First-principles data

[LDA] CaAlF6 [No. 225], neutral missing fluorine atom (v_F), 32-atom host supercell, chemical potentials taken from the elemental phases (remark: doubtful: it includes the strain energy of another functional's geometry): formation energy = 0.76 eV
[HSE06] NiSiP2 [No. 115], neutral missing nickel atom (v_Ni), 32-atom host supercell, chemical potentials taken from the elemental phases (remark: doubtful: it includes the strain energy of another functional's geometry): formation energy = 2.24 eV
[N12] SrHOI [No. 12], neutral missing oxygen atom (v_O), 32-atom host supercell, chemical potentials taken from the elemental phases (remark: doubtful: it includes the strain energy of another functional's geometry): formation energy = 4.38 eV
[HSE06] Mg4Au2Zn [R-3m], neutral Au vacancy, 28-atom cell, from the pure elements (remark: doubtful: it includes the strain energy of another functional's geometry): formation energy = 1.96 eV
[r²SCAN+SOC] Ca2MgAu4Ga3 [No. 115], neutral gold antisite on the gallium site (Au_Ga) (4-fold site), 30-atom host supercell, chemical potentials taken from the elemental phases (remark: doubtful: it includes the strain energy of another functional's geometry): formation energy = 0.15 eV
[LDA] K2FeO6I [No. 225], neutral missing oxygen atom (v_O), 40-atom host supercell, chemical potentials taken from the elemental phases (remark: not the ground state; doubtful: it includes the strain energy of another functional's geometry): formation energy = 0.17 eV
[r2SCAN] HfTi4NbN6 [No. 156], neutral missing nitrogen atom (v_N) (site 5 of 6), 48-atom host supercell, chemical potentials taken from the elemental phases: formation energy = 2.21 eV
[PET-MAD-S 1.6+D3(BJ) (machine-learned potential)] ScAgZrSe4 [No. 74], neutral missing scandium atom (v_Sc), 28-atom host supercell, chemical potentials taken from the elemental phases: formation energy = 7.30 eV
[PBEsol] Nb2W2MoC5 [No. 156], neutral missing molybdenum atom (v_Mo), 40-atom host supercell, chemical potentials taken from the elemental phases: formation energy = 6.05 eV
[PBEsol] BaAgAuS2 [No. 12], neutral missing silver atom (v_Ag), 30-atom host supercell, chemical potentials taken from the elemental phases: formation energy = 0.51 eV
[r2SCAN] In3Ga4AsSb6 [No. 8], neutral missing indium atom (v_In) (site 1 of 3), 42-atom host supercell, chemical potentials taken from the elemental phases: formation energy = 2.01 eV
[PBEsol] HfTa2TiO8 [Cm], neutral Ta vacancy (site 1 of 2), 36-atom cell, from the pure elements: formation energy = 1.12 eV
[PBEsol] Ca3Sc2HfAs6 [C2/m], neutral Sc vacancy, 36-atom cell, from the pure elements: formation energy = 4.70 eV
[r2SCAN] YTaGe [No. 139], neutral interstitial tantalum (Ta_i), 30-atom host supercell, chemical potentials taken from the elemental phases: formation energy = 4.64 eV
[optB88-vdW] Ti2Ir2In [P4/mbm], neutral Ti vacancy, 30-atom cell, from the pure elements (remark: doubtful: it includes the strain energy of another functional's geometry): formation energy = 3.45 eV
[r2SCAN] TiWMo2Si8 [No. 123], neutral missing silicon atom (v_Si) (next to 1 Mo, 5 Si and 4 Ti), 48-atom host supercell, chemical potentials taken from the elemental phases: formation energy = 2.39 eV